First-principles data

tetragonal Pt3Al [P4/mbm, no. 127], Nb-on-Pt substitution (Nb(Pt)) (site 3 of 3), 1/24 substitution; r²SCAN (remark: doubtful: the cells may differ in a second way, such as a distortion that only some of them made, so their differences needn't come from the stated change); average distance from the dopant site to its 12 nearest neighbors 2.800 Å
AlMo6 [C2/m, no. 12]; r²SCAN; density of states N(E) averaged over approximately EF ± 0.4 eV 0.630 states/eV per atom